First-principles data

When an O atom (bonded to 2 In, 1 Ga and 1 Zn; 3.70 Å from the defect) at an O vacancy (charge 0; the missing O was bonded to 2 In and 1 Zn; nearest metals In at 1.8 Å, In at 1.8 Å, Zn at 2.9 Å, Zn at 3.4 Å and Ga at 3.6 Å) in amorphous-phase InGaZnO4 is calculated with HSE06 on r2SCAN geometries (remark: such values missed their lab check; a learned potential made the glass), the quadrupole coupling C_Q of ¹⁷O is -1.39 MHz.